Within PBEsol, ZrNi₂Si₂ (zirconium nickel silicide) [I4/mmm, no. 139] (at 5 GPa) (remark: without LO-TO splitting) is found to have a highest optical phonon frequency at Γ of 524 cm^-1.
Within PET-OMat-S (machine-learned potential), Mn₂CdZnO₄ (manganese cadmium zinc oxide) [I4̄2m, no. 121] (remark: not the ground state; without LO-TO splitting) is found to have a highest optical phonon frequency at Γ of 480 cm^-1.
Within PBEsol, intermetallic AgCu₈ [I4/mmm, no. 139] (+0.8% equibiaxial strain in (001)) (remark: without LO-TO splitting) is found to have a highest optical phonon frequency at Γ of 256 cm^-1.
Within MACE-MPA-0 (machine-learned potential), AlPd2Cu [Fm-3m] (remark: without LO-TO splitting) is found to have a highest optical phonon frequency at Γ of 232 cm^-1.
Within PBEsol, AcK₂SbTe₄ [P2/m, no. 10] (remark: without LO-TO splitting) is found to have a highest optical phonon frequency at Γ of 139 cm^-1.
intermetallic KSr₄ [R3̄m, no. 166] was studied in PET-OMAD-S (machine-learned potential) (remark: without LO-TO splitting), where its highest optical phonon frequency at Γ equals 97 cm^-1.
Within HSE06, AlAs₄In₄P [Imm2, no. 44] (+3% uniaxial strain parallel to [100]) (remark: without LO-TO splitting) is found to have a highest optical phonon frequency at Γ of 348 cm^-1.
Cs4Sn3PbSb4 [P3m1] (-2.4% biaxial strain in the (10-10) plane, other dimensions held) was studied in SevenNet-0 (machine-learned potential) (remark: without LO-TO splitting), where its highest optical phonon frequency at Γ equals 136 cm^-1.
Within MACE-MPA-0 (machine-learned potential), Sc2MnOs2Sn [P-3m1] (remark: without LO-TO splitting) is found to have a highest optical phonon frequency at Γ of 232 cm^-1.
Within PBEsol, intermetallic Li₃Tl [Fm3̄m, no. 225] (at 4.5 GPa) (remark: without LO-TO splitting) is found to have a highest optical phonon frequency at Γ of 403 cm^-1.
Within PBEsol, intermetallic HfTiAl₂ [P4/mmm, no. 123] (remark: without LO-TO splitting) is found to have a highest optical phonon frequency at Γ of 311 cm^-1.
Within PBEsol, Cr₂MoVN₄ (chromium molybdenum vanadium nitride) [P3m1, no. 156] (+0.8% equibiaxial strain in (0001)) (remark: without LO-TO splitting) is found to have a highest optical phonon frequency at Γ of 633 cm^-1.